Q: What does harmonic transition-state theory on rev-vdW-DF2 give for the reaction AlH3(N(CH3)3)* → AlH2(N(CH3)3)* + H* on Ir(111) precovered with 11.6 F per nm² (1.03 nm² cell) (remark: this method missed its lab check on clean surfaces' barriers; the saddle has no imaginary mode on a rigid slab; may be too fast, as any rise to the separated fragments isn't counted)?
A: The log10 of the reactive sticking coefficient at 300 °C, neglecting site blocking by the layer is 0.0.

Q: What does r2SCAN meta-GGA give for tetragonal La₂Rh₂In in P4/mbm, #127 (r2SCAN structure)?
A: The ⟨v_F⟩ is 3.84 ×10⁵ m/s.